First-principles data

compound; space group; system; functional; result
BaCo2NbN3; Pm; -; DFT-r2SCAN; volume 14.7 Å³/atom
BaMnF6; R-3m; (10-10) surface; r2SCAN+U; surface energy 0.36 J/m2
BaCaB4C4; P2/c; -; DFT-HSE06; theoretical band gap 0.00 eV
LiPaUO6; P3112; -; DFT-r2SCAN; "density 8.68 g/cm³; energy above competing phases 34 meV/atom; cohesive energy 6.71 eV/atom"